Simulation summary

When SrGdFe2O5 (Pmc21) is calculated with PBE+U, the enthalpy of formation is -2.57 eV per atom. We ran PET-OMat-S+D3(BJ) (machine-learned potential) on NaMg4LaAs4 (P2/m) and found that its enthalpy of formation is -0.83 eV per atom.